ZrHF<sub>3</sub>* + H* → ZrF<sub>3</sub>* + H<sub>2</sub>* step on Al-terminated ZrAl<sub>3</sub>(110) with the D0₂₃ structure by rev-vdW-DF2 (remark: the saddle is mainly another motion than the bond's breaking) -> breaking Zr-H bond distance at the TS 2.47 Å, transition-state H–H distance for the bond being formed 0.77 Å, ν‡ (magnitude of the imaginary frequency, fixed slab) 128 cm^-1, net charge on the adsorbate at the saddle point (Bader partitioning) -0.89 e, zero-point energy contribution to the forward activation barrier -0.01 eV